DFT results

optB88-vdW predicts that cubic zirconium nitride has a N(E) within ~0.2 eV of EF of 0.328 states/eV per atom and a mean Fermi speed of 10.29 10⁵ m/s.
DFT (PBEsol) gives a (1 0 0) slab of Co2NiSi6 in I4/mmm, tetragonal (3.8 Å film) a N(E) within ~0.2 eV of EF of 0.467 states/eV per atom.
DFT (r2SCAN) gives the (111) surface of Co in Fm-3m (16.2 Å film) a N(E) within ~0.2 eV of EF of 0.671 states/eV per atom, a DOS spin polarization near EF of -61.33 % and a highest spin magnetic moment among all atomic sites of 1.976 μ_B.
DFT (r2SCAN) predicts that MgAl in R-3m, rhombohedral has a N(E) within ~0.2 eV of EF of 0.399 states/eV per atom and a mean Fermi speed of 12.50 10⁵ m/s.
DFT (PBE) predicts that the (001) surface of Co2P in Pnma (6.5 Å film) has a N(E) within ~0.2 eV of EF of 1.364 states/eV per atom.
DFT (PBEsol) predicts that a (1 0 0) slab of Sr2Pt2Cd in Immm, orthorhombic (4.5 Å film) has a N(E) within ~0.2 eV of EF of 0.388 states/eV per atom.
vdW-DF-cx gives a (0001) slab of C40 tantalum disilicide (6.6 Å film) a N(E) within ~0.2 eV of EF of 0.860 states/eV per atom.
DFT-LDA gives bcc molybdenum a N(E) within ~0.2 eV of EF of 0.621 states/eV per atom and a mean Fermi speed of 8.178 10⁵ m/s.
r2SCAN+rVV10 gives a (10-10) slab of hcp technetium in P6_3/mmc, hexagonal (14.1 Å film) (remark: doubtful) a N(E) within ~0.2 eV of EF of 0.993 states/eV per atom.
DFT (PBEsol) gives a (1 0 0) slab of FeCo4 in C2/m, monoclinic (3.6 Å film) a N(E) within ~0.2 eV of EF of 1.132 states/eV per atom, a DOS spin polarization near EF of -66.84 % and a highest spin magnetic moment among all atomic sites of 2.669 μ_B.
DFT (PBE) gives a (0 1 0) slab of TiPtSi2 in Pmn2_1, orthorhombic (5.5 Å film) a N(E) within ~0.2 eV of EF of 0.790 states/eV per atom.
DFT (PBE) gives L12 AuCu3 a N(E) within ~0.2 eV of EF of 0.274 states/eV per atom.